## CoAl (cobalt aluminide) [Pm-3m], compressed along the [111] axis, cell otherwise free to relax
DFT-r2SCAN results
length of the most stretched Co–Al bond at 0% compressive strain: 2.442 angstrom
length of the most stretched Co–Al bond at 0.8% compressive strain: 2.443 angstrom
length of the most stretched Co–Al bond at 2% compressive strain: 2.444 angstrom
length of the most stretched Co–Al bond at 4% compressive strain: 2.446 angstrom
length of the most stretched Co–Al bond at 6% compressive strain: 2.449 angstrom
length of the most stretched Co–Al bond at 8% compressive strain: 2.453 angstrom